Simulation summary

GGA-PBEsol run on orthorhombic Li2Mg (space group Cmcm) finished: density of states within about 0.4 eV of the Fermi level = 0.477 states/eV per atom
r2SCAN+rVV10 run on orthorhombic NbSe8W3 (space group Pmm2) finished: density of states within about 0.4 eV of the Fermi level = 0.261 states/eV per atom
GGA-PBEsol run on C11b Si2W finished: density of states within about 0.4 eV of the Fermi level = 0.136 states/eV per atom
GGA-PBEsol run on cubic Al7Pt3 (space group Im-3m), point defect Ge_Al (4-fold site), doped with 3.57% germanium finished: density of states within about 0.4 eV of the Fermi level = 0.238 states/eV per atom
GGA-PBE run on HfZr2N3 (space group P-3m1) finished: density of states within about 0.4 eV of the Fermi level = 0.315 states/eV per atom
PBE+D3(BJ) run on tetragonal Cu3SbSe4 (space group I-42m), point defect Br_Se, sublattice concentration 1/16 finished: density of states within about 0.4 eV of the Fermi level = 0.453 states/eV per atom
DFT-LDA run on hexagonal YPdAl (space group P-62m) (remark: doubtful: it relaxed to a cell whose proportions differ from the given one's by over 8%) finished: density of states within about 0.4 eV of the Fermi level = 0.660 states/eV per atom
r²SCAN run on AlB2-type Al2Th finished: density of states within about 0.4 eV of the Fermi level = 0.296 states/eV per atom
LAK run on tetragonal Au2Mg (space group I4/mmm), point defect Zn_Mg, doped with 20% zinc finished: density of states within about 0.4 eV of the Fermi level = 0.267 states/eV per atom
DFT-LDA run on Pd6ZnPb (space group P4/mmm), Cd substituting for Pb, 1 in 4 finished: density of states within about 0.4 eV of the Fermi level = 0.842 states/eV per atom
GGA-PBEsol run on AuCuAl4 (space group Cmme) finished: density of states within about 0.4 eV of the Fermi level = 0.336 states/eV per atom
SCAN run on tetragonal CHfNTi (space group P4/mmm), point defect V_Ti^×, cell size N_atoms = 32 finished: density of states within about 0.4 eV of the Fermi level = 0.212 states/eV per atom